Computed values

Cu2NCl(100) surface (C2, No. 5), thickness t = 7.1 Å
functional: revPBE
remark: doubtful: it includes the strain energy of another functional's geometry
surface energy: 0.46 J/m2

fcc cobalt metal(111) surface, thickness t = 4.0 Å
functional: PET-OMat-S (machine-learned potential)
surface energy: 2.03 J/m2
experimental value: Co (Fm-3m): mean surface energy 2.282 J/m² (high temperature, near melting point)

CsCl-type nickel monoaluminide(110) surface, thickness t = 6.1 Å
functional: GGA-PBEsol
remark: doubtful: it includes the strain energy of another functional's geometry
surface energy: 1.85 J/m2

wurtzite zinc monoxide(10-10) surface, thickness t = 11.2 Å
functional: GGA-PBEsol
surface energy: 1.00 J/m2

VW3 (Cmmm), (010) surface, 11.1 Å film
functional: r²SCAN
surface energy: 3.44 J/m2

thortveitite-type cadmium pyrovanadate(110) surface, thickness t = 5.5 Å
functional: PET-MAD-S 1.6 (machine-learned potential)
surface energy: 0.59 J/m2

gallium monoselenide(10-10) surface (P63/mmc, No. 194), thickness t = 16.3 Å
functional: WC
remark: doubtful: it includes the strain energy of another functional's geometry
surface energy: 0.39 J/m2

TiTa(010) surface (Cmmm, No. 65), thickness t = 13.9 Å
functional: GGA-PBEsol
remark: doubtful: it includes the strain energy of another functional's geometry
surface energy: 2.24 J/m2

RhCoAl2(110) surface (P4/mmm, No. 123), thickness t = 6.2 Å
functional: WC
remark: doubtful: it includes the strain energy of another functional's geometry
surface energy: 2.29 J/m2

ZrTaN2(10-10) surface (P-3m1, No. 164), thickness t = 5.2 Å
functional: PET-OMat-S (machine-learned potential)
surface energy: 1.36 J/m2

Hg2SSe(11-20) surface (P3m1, No. 156), thickness t = 6.4 Å
functional: PET-OMAD-S (machine-learned potential)
surface energy: 0.18 J/m2

stishovite (silicon(IV) oxide), (001) surface plane, thickness t = 5.4 Å
functional: GGA-PBE
surface energy: 0.70 J/m2
experimental value: SiO2 (amorphous): mean surface energy 0.26 J/m² (siloxane (Si-O-Si) surface)

V3CN2(10-10) surface (P-3m1, No. 164), thickness t = 7.6 Å
functional: PET-OMat-S (machine-learned potential)
surface energy: 2.10 J/m2

Cu3In2AlO6(100) surface (C2/m, No. 12), thickness t = 7.0 Å
functional: GGA-PBEsol
surface energy: 1.79 J/m2

TaNbTc2(110) surface (Fm-3m, No. 225), thickness t = 6.8 Å
functional: GGA-PBE
surface energy: 2.87 J/m2

titanium monoaluminide(11-20) surface (P-6m2, No. 187), thickness t = 10.1 Å
functional: r²SCAN
remark: doubtful: it includes the strain energy of another functional's geometry
surface energy: 1.56 J/m2

Pt2GeSi(010) surface (P21/m, No. 11), thickness t = 5.5 Å
functional: SevenNet-0 (machine-learned potential)
surface energy: 0.87 J/m2

GeSi3C3Sn (R3m), (11-20) surface, 6.7 Å film
functional: GGA-PBEsol
surface energy: 1.16 J/m2

FeNi2(001) surface (I4/mmm, No. 139), thickness t = 21.2 Å
functional: GGA-PBE
surface energy: 2.11 J/m2

nickeline (NiAs) (P63/mmc), (11-20) surface, 11.0 Å film
functional: PET-OMAD-S (machine-learned potential)
surface energy: 1.09 J/m2

SrGeMoO6 (P312), (11-20) surface, 7.7 Å film
functional: GGA-PBE
surface energy: 0.68 J/m2

L11 PtCu(10-10) surface (R-3m, No. 166), thickness t = 5.5 Å
functional: MEAM (force field)
surface energy: 1.75 J/m2

Fe3Ni2(10-11) surface (R-3m, No. 166), thickness t = 9.9 Å
functional: PET-OMat-S (machine-learned potential)
surface energy: 2.41 J/m2

In2BAs3(100) surface (Imm2, No. 44), thickness t = 9.8 Å
functional: RPBE
remark: doubtful: it includes the strain energy of another functional's geometry
surface energy: 0.16 J/m2

L21 MnCo2Si(110) surface, thickness t = 7.9 Å
functional: MACE-MPA-0 (machine-learned potential)
surface energy: 1.96 J/m2

GeSi2N4 (P21/m), (010) surface, 4.4 Å film
functional: PBE+D3(BJ)
remark: doubtful: it includes the strain energy of another functional's geometry
surface energy: 2.83 J/m2

CuPt-ordered GaAlAs2 (R3m), (11-20) surface, 4.0 Å film
functional: PET-MAD-S 1.6 (machine-learned potential)
surface energy: 0.63 J/m2

zinc blende aluminum monophosphide(110) surface (F-43m, No. 216), thickness t = 11.6 Å
functional: GGA-PBE
remark: doubtful: it includes the strain energy of another functional's geometry
surface energy: 0.93 J/m2

B3 aluminium arsenide(110) surface, thickness t = 6.0 Å
functional: GGA-PBE
surface energy: 0.76 J/m2

brookite (titanium(IV) oxide), (010) surface plane, thickness t = 9.3 Å
functional: SevenNet-l3i5 (machine-learned potential)
surface energy: 0.78 J/m2
experimental value: TiO2 (brookite, Pbca): mean surface energy 1 J/m² (calorimetry)

gallium orthoniobate(001) surface (C2/m, No. 12), thickness t = 18.9 Å
functional: r²SCAN
remark: doubtful: it includes the strain energy of another functional's geometry
surface energy: 0.70 J/m2

W2Mo(10-10) surface (P-3m1, No. 164), thickness t = 7.7 Å
functional: DFT-LDA
remark: doubtful: it includes the strain energy of another functional's geometry
surface energy: 4.09 J/m2